Computed values

Within PET-MAD-S 1.6 (machine-learned potential), CdO₆TeTi (P3̄1c) is found to have a mean atomic volume of 12.3 Å³/atom.

Within PBEsol, AsBa₄In₄P₃ (Pm) is found to have a ΔH_f of -0.79 eV per atom.

Fe₃Si₂ (R3̄m) ((0001) biaxial strain, ε = -0.75%) was studied in r2SCAN (remark: doubtful), where its energy difference ΔE with respect to the unstrained lattice equals 2.065 meV/atom and its average in-plane stress (tensile positive) equals -3.290 GPa.

Within QSGW, PNO2F6 (C2/m) is found to have a calculated E_g (direct) of 11.47 eV.

Within r2SCAN, Ir₂W (C2/m) is found to have a DOS within ~0.2 eV of E_F of 0.795 states/eV per atom, an arithmetic mean of the Voigt and Reuss shear moduli of 180.1 GPa, an aggregate Young's modulus Y (VRH) of 462.7 GPa, a ν_VRH of 0.285, a longitudinal acoustic velocity (polycrystalline average) of 5.282 km/s and a v_t (polycrystal) of 2.897 km/s.

Within PBEsol, Sn6SSeTe4 (Cm) (on the lattice of Pb6SSeTe4) is found to have a calculated E_g (direct) of 0.201 eV.

Within MACE-MPA-0 (machine-learned potential), ordered Hf₀.₅Ti₀.₅Si₂ (F222) ((001) biaxial strain, ε = +1.2%) is found to have a mean atomic volume of 15.4 Å³/atom.

Within r2SCAN, CdGeAs2 (Ama2) is found to have a density ρ of 5.405 g/cc, an average nearest-neighbour interatomic distance of 2.474 angstrom, a lattice parameter along the a axis of 8.421 angstrom, a lattice parameter b of 8.428 angstrom, a c-axis length of 11.60 angstrom and an average nearest-neighbor distance at the 4-coordinate Ge site of 2.500 angstrom. Experiment gives CdGeAs2 (I-42d) a density of 5.6 g/cm³ (crystalline state).

Within r2SCAN, Ge₄ScTiZr₄ (P4/m) is found to have a ΔH_f of -0.86 eV per atom.

Within r2SCAN, AlLa₄O₁₂Y₃ (P1̄) ((100) biaxial strain, ε = -2.4%) is found to have a mean atomic volume of 13.9 Å³/atom.

InO₇Pt₂Y (Imma) was studied in HISS, where its mean atomic volume equals 11.4 Å³/atom.

Within LDA, In2AlSb3 (Imm2) is found to have an average electron effective mass of 0.02 m_e.

Co₄Ir₂NiRh (P4/mmm) was studied in HSE06 (remark: doubtful: it includes the strain energy of another functional's geometry), where its ΔH_f equals -0.01 eV per atom.

Within PET-OMAD-S (machine-learned potential), LiNbS₃ (Amm2) is found to have a ΔH_f of -0.82 eV per atom.

HgMg₂Ti (P4/mmm) was studied in SG4, where its bulk modulus equals 74 GPa.

Kr (P6₃/mmc) (at a pressure of 8 GPa) was studied in r2SCAN+D3(BJ), where its calculated electronic band gap equals 8.70 eV. In the lab, Kr (solid, Fm-3m) at ambient pressure shows a band gap of 11.7 eV (from Wannier series limit, n=2 and 3 lines, optical exciton series).